Calculated properties

adsorbate-free Pt(111), Si atom (in C5H16NSi2; bonded to N and 3 C) of reacted SiMe3(NHSiMe3) (split into C5H16NSi2 (on Pt) and CH3 (on Pt)), coverage = 0.94/nm2 by r²SCAN+rVV10 (remark: other products may be lower) -> bond distance R(Si–N) 1.81 Å, length of the shortest silicon–carbon bond 1.85 Å, largest bond length d(Si–C) 1.87 Å, height above the topmost non-hydrogen atom of the adsorbate-free surface 3.5 Å
amorphous In-Ga-Zn oxide (In:Ga:Zn = 5:1:6), Zn atom (bonded to 4 O; 3.11 Å from the defect) at an O vacancy holding one H (charge +1; as H on metal; the missing O was bonded to 2 In and 1 Ga; nearest metals Ga at 1.8 Å, In at 2.5 Å, In at 2.5 Å, Zn at 3.2 Å and In at 3.6 Å) by LAK on r²SCAN geometries (remark: such values missed their lab check; a learned potential made the glass) -> electric quadrupole interaction constant C_Q(⁶⁷Zn) 27.1 MHz
indium zinc oxide (amorphous, 1 In per 2 Zn), Zn atom (neighbours O at 1.92, 1.93 and 1.94 Å; H at 1.64 Å; nearest metal In at 2.92 Å; 1.64 Å from the defect) at an O vacancy holding one H (charge +1; as H on metal; the missing O was bonded to 2 In and 1 Zn; nearest metals Zn at 1.8 Å, In at 2.0 Å, In at 2.3 Å, In at 3.2 Å and Zn at 3.5 Å) by LAK ΔSCF on r²SCAN geometries (remark: not checked against measurements; a learned potential made the glass; without the cell's charged background, about 0.2 eV higher per unit of positive charge) -> Zn 2p XPS binding energy shift vs. the mean over Zn atoms in the defect-free film 0.23 eV
α-cristobalite SiO2(101) surface with 4.9 single silanol groups per nm², C atom (in C8H17FeN2; bonded to 3 H and C; C-C 1.53 Å; one of 4 alike) of the adsorbed product of the step O-H* + Fe(iPr-amd)2 → O-Fe(iPr-amd)* + HiPr-amd (iPr-amd = N,N'-diisopropylacetamidinato), coverage = 0.61/nm2 by HSE06 ΔSCF on r²SCAN+rVV10 geometries (remark: its lab check passed, but had no case like this; the product may have lower forms; less sure, as electrons probably drifted into a level that the hole pulls down) -> BE(C 1s) relative to E_vac of the surface prior to adsorption (single-line experimental calibration) 289.97 eV
reaction Ir(EtCp)(cod)* → Ir(cod)* + (EtCp)* on Ir(111) precovered with 5.6 CO per nm², 1.61 nm² cell, cod: 1,5-cyclooctadiene by r²SCAN+rVV10//rev-vdW-DF2 (remark: the same calculation in rev-vdW-DF2 missed its lab check on clean surfaces' barriers; the barrier may be too high, as the path starts above the reactants' lowest state; any barrier to entering the layer is left out; DFT didn't follow the whole path) -> transition-state level on the energy profile, with the gas-phase reactant as zero -0.52 eV
the reaction SiH2I2* → SiHI2* + H* on Ni/Si-terminated NiSi(111) precovered with 6.9 Cl per nm², 1.16 nm² cell by RPBE//rev-vdW-DF2 -> transition-state level on the energy profile, with the gas-phase reactant as zero 2.02 eV
polar o-HfO2 with 6.25% of the cations replaced by Ba and 3.12% of the O sites left vacant as compensation, (111) film, biaxial strain ε = -2%, one Hf30Ba2O62 quasirandom cell, lowest-lying unconstrained +P to −P path found, 32 f.u. by r²SCAN (remark: not checked against measurements; the path passes a structure below both polar states) -> energy barrier to polarisation reversal, ΔE_b 17.2 meV per formula unit
zinc-blende GaAs in F-43m, As on Ga's site next to B on Ga's site, charge +1, Cs symmetry, local vibrational mode: the 3rd highest of 3 by r²SCAN -> fraction of the mode's kinetic energy localized on the defect's B atom 0.93, fractional contribution to the kinetic energy of the mode from one arsenic atom located 2.16 Å from the defect boron 0.03, fractional contribution to the kinetic energy of the mode from one arsenic atom located 2.15 Å from the defect boron 0.02, displacement angle θ relative to ⟨110⟩ (defect B) 3 deg
polar o-HfO2 with 6.25% of the cations replaced by Mg and 3.12% of the O sites left vacant as compensation, Hf30Mg2O62 SQS (one configuration), (111) film, in-plane strain -2% biaxial, single domain, long axis labelled 1, polarization axis labelled 3 with its sense taken from the fluorite parent by r²SCAN+rVV10 (remark: not checked against measurements) -> d33,f (clamped film, out-of-plane) -2.71 pm/V
hafnon (HfSiO4), Ti_Hf-Vac_O, charge -1, spin 1/2, about Cs symmetry, nucleus: O with 1 Si at 1.62 Å, 1 Hf at 2.09 Å and 1 Ti at 2.24 Å, 2.24 Å from the atom with the most spin, mean of 2 alike by DD-PBE0 on HSE06 geometries -> ¹⁷O A_iso 1.62 MHz, ¹⁷O anisotropic HFCC A_aniso (A∥ = A_iso + 2A_aniso) -0.70 MHz, e²qQ/h for ¹⁷O -2.78 MHz, net spin within the atom's Voronoi cell 0.002 electrons
rutile GeO2, He_i center, in the most stable geometry along its diffusion pathway by HSE06 (remark: not checked against measurements) -> lowest principal elastic dipole moment at charge 0 (positive sign: defect expands the lattice) 2.1 eV, intermediate principal elastic dipole component, charge 0 (sign convention: positive = expansive) 2.5 eV, elastic dipole tensor, max. principal value (q = 0, > 0 for expansion) 10.8 eV
Al in Fm-3m, S trapped at a vacancy by r²SCAN+rVV10 on rescaled r²SCAN geometries (remark: not checked against measurements) -> log10 of the vacancy concentration per host atom required to trap 50% of the S at 100 °C -30.7, log10 of the vacancy concentration per host atom required to trap 50% of the S at 400 °C -17.8, log10 of the vacancy concentration per host atom required to trap 50% of the S at 800 °C -11.8
rhombohedral Ga1 In1 O4 Zn1 in R3m, Hf_In center, modeled as ordered, q = +1 defects at 1E20/cm³, no phonon scattering by electrons or holes by HSE06 (partly with r²SCAN force constants) + T-matrix and Boltzmann transport (remark: the same calculation in r2SCAN missed its lab check on dopants that give free carriers; the defect's scattering is probably a little low; the real, disordered material conducts heat much less well) -> avg. phonon-defect relaxation rate 1/τ_def (f = 0.5 THz) 0.0087 ns⁻¹, avg. phonon-defect relaxation rate 1/τ_def (f = 1.5 THz) 37 ns⁻¹, avg. phonon-defect relaxation rate 1/τ_def (f = 2 THz) 2.8 ns⁻¹
amorphous Ga-Zn oxide (Ga:Zn = 1:1), Zn atom (bonded to 5 O at 1.99 to 2.16 Å), defect-free, quenched sample 7 by HSE06 on r²SCAN geometries (remark: such values missed their lab check; a learned potential made the glass) -> electric quadrupole interaction constant C_Q(⁶⁷Zn) -7.9 MHz
activated complex in the gas-phase protolytic reaction between SiH3N(CH3)2 and CH3CH(CH3)OH that yields SiH3OCH(CH3)2 and HN(CH3)2, on the S = 0 spin surface by ωB97X-D3(BJ) -> imaginary frequency ν‡ (absolute value) 1159 cm-1, Hirshfeld charge of the first reactant fragment 0.07 e
Hf0.5Zr0.5O2 in the polar orthorhombic (Pca2₁) phase with anion-site N (3.12%) and compensating vacancies on 1.56% of the O sites, (111) film with ε_xx = ε_yy = -2% in the film plane, one Hf16Zr16O61N2 SQS supercell, homogeneous reversal via space group Pbcm, O atoms traversing the cation planes by LDA (remark: not checked against measurements) -> energy barrier to polarisation reversal, ΔE_b 152.7 meV per formula unit, reaction energy of polarization switching, E_final − E_initial, without dopant rearrangement 20.9 meV per formula unit, P_s = ΔP/2 along the c axis 66.4 μC/cm²